Computed values

We ran r2SCAN+rVV10 on orthorhombic antimony sesquioxide (space group Pccn) and found that its total magnetic moment per atom is 0.00 μ_B/atom.

We ran DFT (r2SCAN) on B5CN4 (space group I-4m2) and found that its compression modulus is 369 GPa.